DFT results

Cl1 Li3 Se1 (space group R3m) | r2SCAN+rVV10 | formation enthalpy: -1.7 eV atom⁻¹